compound	symmetry	case	theory	shortest P-Cu distance [Å]	displacement of P off the lattice site [Å]
Cu (copper)	#225	Cl_Cu–P_Cu defect pair, 108-site supercell, 4.59 Å apart, on lattice sites 4.37 Å apart, sharing 2 host neighbours	r2SCAN	2.49	0.02